Vanadium (V, which isn't a vacancy) on Hf's site in HfSiO4 (space group I41/amd) (charge 0, spin 1/2, about D2d symmetry, nucleus: O with 1 Si at 1.63 Å, 1 Hf at 2.11 Å and 1 V at 2.17 Å, 2.17 Å from the atom with the most spin, mean of 4 alike) was studied in HSE06, where its isotropic hyperfine interaction with the oxygen-17 nucleus equals 6.37 MHz, its ¹⁷O dipolar hyperfine coupling T (A∥ = a_iso + 2T) equals 3.82 MHz, its ¹⁷O nuclear quadrupole coupling e²Qq/h equals 4.05 MHz, its asymmetry parameter η equals 0.50, its local spin population from Voronoi analysis equals -0.023 electrons and its s-orbital spin population in the atom's PAW sphere equals -0.001 electrons.

a single Co adatom on bare CoSi2(111), ending in a Si-Co-Si trilayer (unreacted with the surface) was studied in r2SCAN+rVV10 (remark: this method missed its lab check), where its adatom binding energy E_b, free-atom reference (positive = bound) equals 5.52 eV.

Within RPBE//rev-vdW-DF2, the reaction Ru(Me-amd)2(CO)2(g) + 4 HCOOH(g) → Ru(s) + 4 HCN(g) + 10 CO(g) + 11 H2(g) (Me-amd: N,N'-dimethylacetamidinate) (remark: this method missed its lab check, putting depositions too far uphill) is found to have a free energy change of the reaction at 200 °C, 1 bar of each gas of -0.11 eV.

Within LAK on r2SCAN geometries, an O atom (bonded to 1 In, 1 Ga and 1 Zn; to 2 In, 1 Ga and 1 Zn without the defect; 1.78 Å from the defect) at interstitial H (charge -1; as a hydroxyl; nearest metals Zn at 2.5 Å, Zn at 2.6 Å, In at 2.7 Å, In at 2.8 Å and In at 3.1 Å) in a-In–Ga–Zn–O with cation ratio In:Ga:Zn = 1:3:6 (remark: such values missed their lab check; a learned potential made the glass; metals trap two of the electrons, and in HSE06 such forms are almost never as stable as charge +1) is found to have a ¹⁷O QCC (C_Q) of 3.60 MHz.

Within r2SCAN, a monolayer of TiOCl₂ isostructural with NbOI₂ (relaxed from a polar initial structure) (remark: not checked against measurements; another form is lower than the polar one) is found to have a lattice parameter along the M–O–M chain direction of 3.764 angstrom, a lattice parameter along the halide-bridged direction of 6.975 angstrom, a distance between the top and bottom atomic planes of 3.35 angstrom, a dimerization amplitude Δd, long minus short M–M distance across the halogen bridges of 0.000 angstrom, a 2D polarisation P_∥ parallel to the layer of 222 pC/m and a cation effective charge over the full polar displacement of 9.0 e.

A Zn atom (bonded to 4 O; 2.40 Å from the defect) at interstitial H (charge +1; as a hydroxyl; nearest metals Zn at 2.4 Å, In at 2.6 Å, In at 2.7 Å, In at 2.8 Å and In at 3.4 Å) in a-In–Ga–Zn–O with cation ratio In:Ga:Zn = 3:1:1 was studied in r2SCAN (remark: such values missed their lab check; a learned potential made the glass; the sign means little, as η is near 1), where its ⁶⁷Zn quadrupolar coupling constant C_Q equals -13.0 MHz and its electric field gradient asymmetry parameter equals 0.96.

Within HSE06, Ti migration by the vacancy mechanism in wurtzite BeO (space group P63mc) (path: the lowest for long-range travel within one plane, on Be's site, paired with a vacancy of Be, charge 0) (remark: not checked against measurements) is found to have a barrier height for migration of 2.42 eV.

A lattice C atom given an initial recoil energy in SiC (space group #186) (4H stacking, struck atom on one of the non-equivalent sites with 4 Si first neighbours, 0 K cell of 192 atoms, knock-on direction [-1 0.52 0.48 0.73], tilted 45° from the vector to a bonded neighbour, Si atom 4.3 Å ahead along the recoil line and 0.9 Å off it, individual trajectory with 27.1 eV initial kinetic energy) was studied in PBEsol on r2SCAN geometries (remark: not checked against measurements), where its trajectory's peak potential energy above that of the defect-free crystal equals 21.37 eV.

Within PBEsol on HSE06 geometries, the Al_Hf–C_O complex in ZrHfO₄ (space group #7) (polar orthorhombic phase, Hf and Zr in alternate (001) planes, charge 0, spin 1/2, on the O site with 2 Hf and 1 Zr at a mean 2.11 Å, about C1 symmetry, nucleus: C with 1 O at 1.47 Å, 1 Al at 1.93 Å and 1 Zr at 2.31 Å, part of the defect and with the most spin) is found to have an isotropic HFCC for ¹³C of 64.8 MHz, a ¹³C anisotropic hyperfine parameter b (A∥ = a + 2b) of 61.5 MHz and a local spin population from Voronoi analysis of 0.693 electrons.

the fragmentation of adsorbed SiI₃CH₃ into CH₃ and SiI₃ adspecies on Si-terminated Mo₅Si₃(110) was studied in harmonic transition-state theory on rev-vdW-DF2 (remark: this method missed its lab check on barriers; only an estimate, as no saddle converged), where its log10 k_fwd (s⁻¹) at 200 °C equals 7.8, its log10 k_fwd (s⁻¹) at 300 °C equals 8.6, its log10 k_fwd (s⁻¹) at 400 °C equals 9.1, its 300 °C reverse rate constant per site at unit coverages, log10(k/s⁻¹) equals -0.8 and its log10 of the reaction probability per gas-surface collision at 300 °C equals -1.8.

the reaction HCOOH* → COOH* + H* on Ir(111) precovered with 1.2 (EtCp) per nm² (1.61 nm² cell) was studied in RPBE//rev-vdW-DF2, where its reverse activation energy relative to the separately adsorbed products equals 1.17 eV.

an extra Ag atom in amorphous SiBCN with 8% H (charge +1, Fermi level at mid-gap, mean over cells' lowest sites) was studied in r2SCAN (remark: not checked against measurements; the glass is a bond-switching model; the guest binds to a flaw of the glass in some cells; the glass settled further in some cells), where its solution energy relative to bulk Ag equals 1.19 eV and its dissolution energy with respect to a free Ag atom equals -1.68 eV.

Within r2SCAN on r2SCAN+rVV10 geometries, a surface Ta atom (bonded to 2 H and 10 Ta, and to Si of the adsorbate; 0.1 Å above the adsorbate-free surface's top heavy atom) beside the adsorbed product of the step SiH3* → SiH2* + H* (earlier: SiH4 dissociates at its bond to H) on uncovered (110) face of tantalum (surface coverage 0.81 nm⁻²) (remark: the product may have lower forms) is found to have a Bader effective charge of tantalum in the ground state of 0.40 e and a final-state partial charge on Ta from Bader analysis, including the charge of the core hole of -0.31 e.

Within r2SCAN on HSE06 geometries, Tc on Ti's site in tetragonal SrTiO3 (space group I4/mcm) (charge 0, spin 3/2, about C1 symmetry, nucleus: O with 1 Ti at 1.92 Å, 1 Tc at 1.99 Å and 3 Sr at 2.71 to 2.78 Å, 1.99 Å from the atom with the most spin, mean of 2 alike) (remark: some of the distortion may be the host's own) is found to have a ¹⁷O nuclear quadrupole coupling e²Qq/h of -2.46 MHz and a local spin population from Voronoi analysis of 0.087 electrons.

Within HSE06, the B_Si–Fᵢ complex in zinc-blende SiGe (space group #216) (an ordered alloy, charge -1, spin 1/2, about C3v symmetry, nucleus: B with 1 F at 1.43 Å and 3 Ge at 2.14 Å, part of the defect, 3.63 Å from the atom with the most spin) (remark: this charge is never the stable one; probably depends on the cell's size; in a test radical the isotropic part was over 25% off the all-electron value) is found to have an isotropic hyperfine parameter a for ¹¹B of 1.75 MHz and an A_dip(¹¹B) (A∥ = A_iso + 2A_dip) of 0.86 MHz.

A C atom (bonded to 3 H and Al; one of 2 alike) of intact adsorbed AlMe3 on pristine surface of amorphous Al₂O₃ (surface coverage 0.90 nm⁻²) was studied in HSE06 ΔSCF on r2SCAN+rVV10 geometries (remark: its lab check passed, but had no case like this; one small patch, and a learned potential made the glass; at best metastable, as a reacted form is lower), where its C 1s core ionization energy (relative to the vacuum level of the surface with no adsorbate, calibrated using one experimental peak) equals 289.01 eV.